DFT-HSE06 predicts that V_O in low-density a-InGaZnO4 (5.24 g/cm³) (Fermi level at the conduction band minimum, against ½O2) (remark: a learned potential made the glass; not checked against measurements) has a standard deviation across samples of the minimum formation energy plus long-range diffusion barrier, charge +2 of 0.28 eV.
HSE06 (relaxed in HSE06) gives hydrogen interstitial defect in a-In-Zn-O, In/Zn = 5/1 (Fermi level at the conduction band minimum, against ½H2) (remark: a learned potential made the glass; the activation energy is too high, to judge by measurements) a standard deviation across samples of the minimum formation energy plus long-range diffusion barrier, charge +1 of 0.10 eV.
DFT-HSE06 gives H_i defect in amorphous In-Ga-Zn oxide, cation ratio In:Ga:Zn = 2:2:1 (Fermi level at the conduction band minimum, against ½H2) (remark: a learned potential made the glass; the activation energy is too high, to judge by measurements) a standard deviation across samples of the minimum formation energy plus long-range diffusion barrier, charge +1 of 0.10 eV.
DD-PBE0 predicts that O-site vacancy in amorphous quaternary In–Ga–Zn–O, In:Ga:Zn = 1:3:6 (Fermi level at the conduction band minimum, against ½O2) (remark: a learned potential made the glass; not checked against measurements) has a standard deviation across samples of the minimum formation energy plus long-range diffusion barrier, charge +2 of 0.40 eV.
DD-PBE0 predicts that H_i defect in amorphous In-Ga-Zn oxide, cation ratio In:Ga:Zn = 1:1:2 (Fermi level at the conduction band minimum, against ½H2) (remark: a learned potential made the glass; the activation energy is too high, to judge by measurements) has a standard deviation across samples of the minimum formation energy plus long-range diffusion barrier, charge +1 of 0.07 eV.
DFT-HSE06 gives O-site vacancy in 5:1 Ga:Zn amorphous oxide (cation atomic ratio) (Fermi level at the conduction band minimum, against ½O2) (remark: a learned potential made the glass; not checked against measurements) a standard deviation across samples of the minimum formation energy plus long-range diffusion barrier, charge +2 of 0.25 eV.